Simulation summary

With PBE, we obtain for beta′-NbRu a lattice parameter a of 3.059 Å, a cell parameter along the c axis of 3.420 Å, a density ρ of 10.07 g/cc and an average nearest-neighbour interatomic distance of 2.757 Å. When it is measured, a = 3.11 Å (β' martensite, tetragonal, intermediate-temperature phase).
Calculations on Mg1 S3 Se2 Zn4 (R3m, no. 160) with PBE yield a volume per atom of 22.1 Å^3/atom.